{"formula": "CuRu2O6", "sg": "P-1", "xc": "two-component LDA", "positron bulk lifetime τb [ps]": 305}
{"formula": "Ti3WC4", "sg": "P6_3/mmc, #194", "case": "vacancy: C1", "xc": "r2SCAN, with the LDA for the positron", "positron bulk lifetime τb [ps]": 108, "share of the positron within 2 Å of the missing C1 [%]": 49}
{"formula": "Mg6GaO8", "sg": "Fm-3m, #225", "xc": "r2SCAN, with the LDA for the positron", "positron bulk lifetime τb [ps]": 177}
{"formula": "LiSr2IrO6", "sg": "I4/m, #87", "xc": "two-component LDA", "positron bulk lifetime τb [ps]": 148}